First-principles data

Cu₆In₃Al₂GaO₁₂ in P3̄1m, under biaxial strain of +2% in the (0001) plane, other dimensions fixed by DFT-PBE => strain energy per atom 6.157 meV/atom
graphite (C) in P6₃/mmc by rev-vdW-DF2 => unit-cell edge length a 2.466 Å, c-axis lattice parameter 6.639 Å, D_calc 2.283 g/cm^3, mean distance to the closest neighbouring atom 1.424 Å, smallest first-neighbour distance of carbon 1.424 Å, maximum distance from C to its first-shell neighbors 1.424 Å [lab value: a = 2.46, c = 6.71 Å (hexagonal), density 3.52 g/cm³ (hexagonal diamond (lonsdaleite, 2H), theoretical density from lattice constants)]